Within PET-OMat-S (machine-learned potential), AgPdZr4 (P4/mmm) is found to have a lowest zone-center optical phonon frequency (negative if imaginary) of 73.53 cm-1.
Al7Bi2P3Sb2 (R3m) was studied in PET-OMAD-S (machine-learned potential), where its lowest zone-center optical phonon frequency (negative if imaginary) equals 26.21 cm-1.
Al5As6In2Sb (R3m) was studied in MACE-MPA-0+D3(BJ) (machine-learned potential), where its lowest zone-center optical phonon frequency (negative if imaginary) equals 26.65 cm-1.
Within DFT-r2SCAN, Ag2S4SnZn (I-42m) is found to have a lowest zone-center optical phonon frequency (negative if imaginary) of 44.23 cm-1, a directionally averaged lattice thermal conductivity κ_L at 300 K of 1.467 W/(m K), a basal-plane (⊥ c) lattice thermal conductivity at T = 300 K of 1.749 W/(m K), a lattice thermal conductivity in the c direction at 300 K of 0.904 W/(m K) and a direction-averaged lattice contribution to the thermal conductivity at 300 K with every element isotopically pure of 1.479 W/(m K).
I6InNa2Y (R3) was studied in DFT-HSE06, where its lowest zone-center optical phonon frequency (negative if imaginary) equals 30.81 cm-1.
Within rigid-ion Morse (force field), rock-salt ZnO (Fm-3m) (+1% uniaxial strain along [001]) is found to have a lowest zone-center optical phonon frequency (negative if imaginary) of 292.2 cm-1.
Al5BiP3Sb (R3m) was studied in DFT-r2SCAN, where its lowest zone-center optical phonon frequency (negative if imaginary) equals 36.02 cm-1.
Within DFT-HSE06, Pb5SSeTe3 (Cm) is found to have a lowest zone-center optical phonon frequency (negative if imaginary) of 24.38 cm-1.
Within GFN1-xTB (tight binding), As2In4PSb (P-4m2) is found to have a lowest zone-center optical phonon frequency (negative if imaginary) of -25.51 cm-1.
Cs2AgTaSe4 (Fddd) (+2% uniaxial strain along [010], other dimensions held) was studied in DFT-r2SCAN, where its lowest zone-center optical phonon frequency (negative if imaginary) equals 12.46 cm-1.
Pt3CuAl2 (P3m1) (on the lattice of Ag3CuAl2) was studied in DFT-PBEsol, where its lowest zone-center optical phonon frequency (negative if imaginary) equals 17.89 cm-1.
CdF10HgIn2 (P-1) (at the lattice parameters of ZnHgIn2F10) was studied in DFT-r2SCAN, where its lowest zone-center optical phonon frequency (negative if imaginary) equals -48.73 cm-1, its one-third of the trace of the high-frequency dielectric tensor equals 2.499 and its orientationally averaged refractive index in the long-wavelength limit equals 1.581.
Au3In2Mg (P-3m1) was studied in MACE-MPA-0 (machine-learned potential), where its lowest zone-center optical phonon frequency (negative if imaginary) equals 37.41 cm-1.
NaO4Se (P-1) was studied in DFT-HSE06, where its lowest zone-center optical phonon frequency (negative if imaginary) equals 79.70 cm-1.
Within PET-MAD-S 1.6 (machine-learned potential), AsRb2SbSr2 (P4mm) is found to have a lowest zone-center optical phonon frequency (negative if imaginary) of 30.01 cm-1.
PdPt6Ti (P4/mmm) (biaxially strained by -1% in the (001) plane) was studied in DFT-PBEsol, where its lowest zone-center optical phonon frequency (negative if imaginary) equals 86.51 cm-1.